Relaxed structures from a DFT study of CH2CH adsorbed on Si/Ti-terminated Ti5Si3(0001)

They can include metastable forms and reference structures, such as a clean host or a free molecule. Learned potentials proposed many of the starting structures, and made any amorphous part.

A slab (C2H3Si36Ti54, net moment 1.5 μB), relaxed in rev-vdW-DF2 with the first 48 atoms held:
95
Lattice="12.894 0 0 -6.447 11.1665 0 0 0 25" pbc="T T F"
Si 6.447 0.807 6
Si 2.525 1.458 6
Si 10.369 1.458 6
Ti 0 1.858 6
Ti 4.838 2.793 6
Ti 8.056 2.793 6
Si 0 4.529 6
Si 3.922 5.18 6
Si 8.972 5.18 6
Ti 6.447 5.58 6
Ti -1.609 6.515 6
Ti 1.609 6.515 6
Si 6.447 8.251 6
Si -2.525 8.902 6
Si 2.525 8.902 6
Ti 0 9.303 6
Ti -4.838 10.237 6
Ti 4.838 10.237 6
Ti 4.298 0 7.276
Ti 8.596 0 7.276
Ti -2.149 3.722 7.276
Ti 2.149 3.722 7.276
Ti -4.298 7.444 7.276
Ti 4.298 7.444 7.276
Ti 1.609 0.929 8.552
Ti 11.285 0.929 8.552
Ti 6.447 1.864 8.552
Si 3.922 2.264 8.552
Si 8.972 2.264 8.552
Si 0 2.915 8.552
Ti 4.838 4.651 8.552
Ti 8.056 4.651 8.552
Ti 0 5.586 8.552
Si -2.525 5.987 8.552
Si 2.525 5.987 8.552
Si 6.447 6.637 8.552
Ti -1.609 8.373 8.552
Ti 1.609 8.373 8.552
Ti 6.447 9.308 8.552
Si -3.922 9.709 8.552
Si 3.922 9.709 8.552
Si 0 10.36 8.552
Ti 4.298 0 9.829
Ti 8.596 0 9.829
Ti -2.149 3.722 9.829
Ti 2.149 3.722 9.829
Ti -4.298 7.444 9.829
Ti 4.298 7.444 9.829
Ti 1.581 6.519 11.033
Ti -0.008 9.271 11.022
Si 6.441 0.75 11.138
Si 2.536 1.467 11.066
Si 10.339 1.473 11.083
Ti -0.01 1.816 11.079
Ti 4.862 2.804 11.088
Ti 8.022 2.801 11.085
Si 0.005 4.479 11.113
Si 3.877 5.199 11.131
Si 9.003 5.204 11.114
Ti 6.435 5.553 11.086
Ti -1.552 6.539 11.084
Si 6.442 8.23 11.07
Si -2.558 8.924 11.122
Si 2.546 8.912 11.105
Ti -4.874 10.252 11.08
Ti 4.858 10.255 11.088
Ti 4.22 0.033 12.539
Ti 8.643 -0.001 12.541
Ti 2.14 3.653 12.539
Ti 10.737 3.696 12.529
Ti 4.34 7.485 12.538
Ti 8.531 7.465 12.528
Ti 1.45 8.283 13.448
Ti 1.607 0.93 13.462
Ti 11.254 0.934 13.471
Ti 6.442 1.895 13.483
Ti 4.863 4.627 13.484
Ti 8.033 4.635 13.454
Ti 0.043 5.615 13.495
Si 2.59 5.949 13.506
Ti -1.576 8.326 13.527
Ti 6.431 9.285 13.467
Si -0.024 10.439 13.484
Si -2.578 5.995 13.552
Si 3.955 2.285 13.735
Si 8.933 2.279 13.701
Si -0.01 2.875 13.684
Si 6.44 6.585 13.725
Si -3.969 9.72 13.685
Si 3.937 9.716 13.713
C 0.003 7.505 14.724
C -1.125 6.67 15.135
H -0.896 5.539 15.26
H 0.696 7.884 15.519
H -1.663 6.884 16.072

A slab (C2H3Si36Ti54, net moment 2.2 μB), relaxed in rev-vdW-DF2 with the first 48 atoms held:
95
Lattice="12.894 0 0 -6.447 11.1665 0 0 0 25" pbc="T T F"
Si 6.447 0.807 6
Si 2.525 1.458 6
Si 10.369 1.458 6
Ti 0 1.858 6
Ti 4.838 2.793 6
Ti 8.056 2.793 6
Si 0 4.529 6
Si 3.922 5.18 6
Si 8.972 5.18 6
Ti 6.447 5.58 6
Ti -1.609 6.515 6
Ti 1.609 6.515 6
Si 6.447 8.251 6
Si -2.525 8.902 6
Si 2.525 8.902 6
Ti 0 9.303 6
Ti -4.838 10.237 6
Ti 4.838 10.237 6
Ti 4.298 0 7.276
Ti 8.596 0 7.276
Ti -2.149 3.722 7.276
Ti 2.149 3.722 7.276
Ti -4.298 7.444 7.276
Ti 4.298 7.444 7.276
Ti 1.609 0.929 8.552
Ti 11.285 0.929 8.552
Ti 6.447 1.864 8.552
Si 3.922 2.264 8.552
Si 8.972 2.264 8.552
Si 0 2.915 8.552
Ti 4.838 4.651 8.552
Ti 8.056 4.651 8.552
Ti 0 5.586 8.552
Si -2.525 5.987 8.552
Si 2.525 5.987 8.552
Si 6.447 6.637 8.552
Ti -1.609 8.373 8.552
Ti 1.609 8.373 8.552
Ti 6.447 9.308 8.552
Si -3.922 9.709 8.552
Si 3.922 9.709 8.552
Si 0 10.36 8.552
Ti 4.298 0 9.829
Ti 8.596 0 9.829
Ti -2.149 3.722 9.829
Ti 2.149 3.722 9.829
Ti -4.298 7.444 9.829
Ti 4.298 7.444 9.829
Si 8.966 5.184 11.043
Ti -4.874 10.247 11.012
Si 6.447 0.768 11.091
Si 2.532 1.472 11.099
Si 10.319 1.488 11.125
Ti -0.024 1.866 11.085
Ti 4.855 2.804 11.095
Ti 8.007 2.805 11.058
Si -0.001 4.516 11.094
Si 3.881 5.195 11.097
Ti 6.425 5.539 11.073
Ti -1.604 6.538 11.092
Ti 1.585 6.537 11.069
Si 6.45 8.207 11.094
Si -2.579 8.929 11.142
Si 2.55 8.921 11.084
Ti -0.016 9.259 11.083
Ti 4.885 10.269 11.129
Ti 4.321 0.041 12.543
Ti 10.679 3.814 12.486
Ti 8.607 7.337 12.538
Ti 4.291 7.462 12.531
Ti 2.151 11.135 12.54
Ti 2.16 3.708 12.562
Ti 1.45 0.786 13.432
Ti 8.052 4.642 13.444
Ti 0.012 5.648 13.434
Ti 1.597 8.365 13.444
Ti 11.32 0.962 13.542
Ti 6.433 1.848 13.466
Ti 4.798 4.645 13.467
Ti -1.577 8.359 13.482
Ti 6.484 9.279 13.497
Si -3.859 9.641 13.493
Si 8.939 2.274 13.609
Si -0.043 2.99 13.616
Si 3.937 2.271 13.72
Si 2.506 6.008 13.67
Si 6.43 6.578 13.665
Si 3.983 9.741 13.704
Si 0.004 10.325 13.691
Si -2.466 6.01 13.774
C 6.481 11.096 14.712
H -0.923 2.312 14.788
C 5.262 10.437 15.008
H 0.643 0.318 15.562
H 4.965 10.232 16.045

A slab (C2H3Si36Ti54), relaxed in rev-vdW-DF2 with the first 48 atoms held:
95
Lattice="12.894 0 0 -6.447 11.1665 0 0 0 25" pbc="T T F"
Si 6.447 0.807 6
Si 2.525 1.458 6
Si 10.369 1.458 6
Ti 0 1.858 6
Ti 4.838 2.793 6
Ti 8.056 2.793 6
Si 0 4.529 6
Si 3.922 5.18 6
Si 8.972 5.18 6
Ti 6.447 5.58 6
Ti -1.609 6.515 6
Ti 1.609 6.515 6
Si 6.447 8.251 6
Si -2.525 8.902 6
Si 2.525 8.902 6
Ti 0 9.303 6
Ti -4.838 10.237 6
Ti 4.838 10.237 6
Ti 4.298 0 7.276
Ti 8.596 0 7.276
Ti -2.149 3.722 7.276
Ti 2.149 3.722 7.276
Ti -4.298 7.444 7.276
Ti 4.298 7.444 7.276
Ti 1.609 0.929 8.552
Ti 11.285 0.929 8.552
Ti 6.447 1.864 8.552
Si 3.922 2.264 8.552
Si 8.972 2.264 8.552
Si 0 2.915 8.552
Ti 4.838 4.651 8.552
Ti 8.056 4.651 8.552
Ti 0 5.586 8.552
Si -2.525 5.987 8.552
Si 2.525 5.987 8.552
Si 6.447 6.637 8.552
Ti -1.609 8.373 8.552
Ti 1.609 8.373 8.552
Ti 6.447 9.308 8.552
Si -3.922 9.709 8.552
Si 3.922 9.709 8.552
Si 0 10.36 8.552
Ti 4.298 0 9.829
Ti 8.596 0 9.829
Ti -2.149 3.722 9.829
Ti 2.149 3.722 9.829
Ti -4.298 7.444 9.829
Ti 4.298 7.444 9.829
Ti 4.865 2.805 11.032
Ti 8.006 2.82 11.026
Ti 6.447 5.541 11.018
Si 6.446 0.777 11.121
Si 2.564 1.479 11.127
Si 10.314 1.492 11.134
Ti -0.005 1.831 11.084
Si 0.002 4.507 11.076
Si 3.892 5.196 11.091
Si 8.999 5.194 11.133
Ti -1.579 6.535 11.089
Ti 1.581 6.534 11.082
Si 6.449 8.193 11.139
Si -2.549 8.917 11.086
Si 2.547 8.916 11.078
Ti 0 9.27 11.088
Ti -4.865 10.248 11.075
Ti 4.864 10.254 11.087
Ti -2.106 3.774 12.536
Ti 2.115 3.758 12.535
Ti 4.242 7.45 12.535
Ti -2.122 11.135 12.546
Ti 2.127 11.12 12.537
Ti -4.239 7.439 12.552
Ti 4.966 4.559 13.44
Ti 1.574 0.907 13.466
Ti 11.299 0.92 13.481
Ti 6.426 1.963 13.504
Si 9.006 2.253 13.47
Ti 0.019 5.564 13.473
Si 6.44 6.699 13.498
Ti -1.625 8.397 13.478
Ti 1.621 8.373 13.467
Ti 6.448 9.339 13.48
Si 3.862 2.242 13.551
Ti 8.05 4.651 13.627
Si 0.002 2.874 13.705
Si -2.467 6.013 13.726
Si 2.512 5.992 13.707
Si -3.95 9.728 13.685
Si 3.953 9.726 13.7
Si 0.004 10.329 13.714
C 6.332 3.877 14.869
H 5.464 4.447 15.338
H 8.094 2.969 15.821
C 7.388 3.802 15.789
H 7.34 4.389 16.714
